Calculated properties

Task: estimate the PBE result for V$_{2}$SiN$_{2}$S$_{2}$ [P-6m2, no. 187].
Answer: B$_{0}$ 184 GPa